Formula; Space group; Case; Functional; Remark; Result
the aqueous reaction H2O2 + Hf(OH)3(NHHf(OH)3) → Hf(OH)3(OOH) + Hf(OH)3(NH2); -; undissociated molecules at 1 mol/L in pure water, no explicit solvent; PBE0-D3(BJ)/SMD//B3LYP-D4; checked against only a few measurements; ΔG_rxn at 25 °C -52.7 kJ/mol
diamond cubic Si; Fd-3m; As on Si's site, charge +1, no free-carrier scattering, 1e20 defects/cm³; PBEsol (partly with r²SCAN force constants) + T-matrix and Boltzmann transport; the same calculation in r2SCAN missed its lab check on dopants that give free carriers; "lattice thermal conductivity at 300 K with defect scattering from the mass difference only 85.7 W/(m K); κL (300 K, defect IFC perturbation only) 126 W/(m K)"
amorphous HfO2 with 6.7 OH per nm²; -; "reaction [C2H3O2]* + HfCp2Me2 → Me* + [C2H3O2]Hf(C5H5)2Me* (HfCp2Me2 = bis(cyclopentadienyl)dimethylhafnium) at a full inhibitor layer of acetic acid (bound by AcOH + OH* → C2H3O2* + H2O; 6.7 per nm²), 1.19 nm² cell"; HSE06-D3(BJ)//r²SCAN+rVV10; "not checked against measurements; one patch of a glass that a learned potential made"; reaction energy from the separated reactants to the adsorbed products 0.96 eV
gaseous ScCl2(OMe); -; name: dichloro(methoxo)scandium; binary-encounter-Bethe (BEB) theory on Hartree-Fock orbitals with an ωB97M-V threshold; "not checked against measurements; Hartree-Fock's electronic state may differ from DFT's"; "maximum total electron-impact ionization cross section 13.5 Å²; E(σ_max) for electron-impact ionization 76 eV"
bare Ge(100) in the p(2×2) buckled-dimer reconstruction; -; "Si atom (in H8NSi3; bonded to 3 H and N; Si-N 1.72 Å) of reacted trisilylamine (split into H8NSi3 (on Ge) and H (on Ge)), coverage 0.78 × 10¹⁴ cm⁻²"; r²SCAN ΔSCF on r²SCAN+rVV10 geometries; "its lab check passed, but had no case like this; other products may be lower"; Si 2p3/2 core-electron binding energy (CEBE) from the adsorbate-free substrate's vacuum level on a scale anchored to one measured line 106.19 eV
MoI4/Si2Cl6/H2 thermal ALD of Mo3Si (dosed in that order) on Si-terminated Mo3Si(110); -; doses: 10 Pa for 2 s then 100 Pa for 10 s then 100 Pa for 10 s, with 5 s purges; a mean-field microkinetic model on r²SCAN+rVV10//rev-vdW-DF2 (worse than guessing on published processes); "this model missed its lab check; growth from the precursor alone may be false; unlimited, CVD-like growth from an endless supply of gas, with solid MoI2 favoured"; "net growth per cycle (GPC) of Mo at 300 °C 10 atoms/nm²; net growth per cycle (GPC) of Si at 300 °C 2.5 atoms/nm²"
β-Ga2O3; C2/m; Ge on Ga's site next to a vacancy of Ga, charge 0, spin 1, on the Ga site with 4 O at a mean 1.84 Å and the Ga site with 4 O at a mean 1.84 Å, about C2h symmetry, nucleus: O with 4 Ga at 1.88 to 2.10 Å, 2.74 Å from the atom with the most spin, mean of 4 alike; r²SCAN on HSE06 geometries; in a test radical the isotropic part was over 25% off the all-electron value; "¹⁷O Fermi contact term -2.67 MHz; uniaxial hyperfine constant b of the oxygen-17 nucleus (A∥ = a + 2b) -2.94 MHz"
non-crystalline InGaZnO4; -; "In atom (bonded to 5 O; 3.82 Å from the defect) at interstitial H (charge -1; as H on metal; nearest metals Zn at 1.7 Å, Zn at 1.7 Å, Zn at 2.6 Å, Zn at 2.8 Å and Zn at 3.3 Å)"; DFT-r2SCAN; "such values missed their lab check, which had only other elements; a learned potential made the glass; usually not the lowest form at this charge; includes a lasting rearrangement of the glass"; "¹¹⁵In quadrupole coupling C_Q (eQV_zz/h) -211 MHz; asymmetry parameter of the nuclear quadrupole interaction 0.83"
wurtzite Zn0.67Mg0.33O with uncompensated vacancies on 4.17% of the O sites; -; stress-free, one quasi-random Zn32Mg16O46 cell; DFT-HSE06; not checked against measurements; "low-frequency dielectric constant for E ⊥ c, clamped cell 7.78; clamped static relative permittivity along the c axis 8.84"
bare W(110); -; "reaction [C4H9N]H* + Hf(NMe2)4 → [C4H9N]Hf(NMe2)3* + HNMe2 (Hf(NMe2)4 = tetrakis(dimethylamido)hafnium) at a full inhibitor layer of butylamine (bound by BuNH2 → C4H10N* + ½ H2; 6.1 per nm²), less one molecule per cell,, 1.48 nm² cell"; optB88-vdW//r²SCAN+rVV10; "not checked against measurements; from a constrained structure, not a true saddle"; "transition-state level, with the zero of energy at the separated reactants 6.63 eV; activation barrier relative to the adsorbed state 7.46 eV"
splitting of surface-bound CH3C(O)2CHC(CH3)O into surface-bound acac and one O adatom on the (111) face of nickel; -; acac: acetylacetonate; optB88-vdW//rev-vdW-DF2; not checked against measurements; reaction energy E_rxn, non-interacting separate adsorbates -1.03 eV
gas-phase dissociative ionization e⁻ + HMe-amd → CH3NCCH3 + NHMe⁺ (rearranged) + 2 e⁻; -; parent molecule: N,N'-dimethylacetamidine; B2GP-PLYP-D3(BJ)//ωB97X-D3(BJ); this method's mean absolute error is over its lab check's limit; minimum energy thermochemically required for the reaction at 0 K 9.77 eV